With ωB97X-D3(BJ), we obtain for gaseous TiCl3(Me-amd)⁻ (doublet, anion of: trichloro(N,N'-dimethylacetamidinato)titanium) a maximum Hirshfeld atomic spin population for Cl of 0.04 and a Hirshfeld spin population on the N,N'-dimethylacetamidinato ligand of 0.04.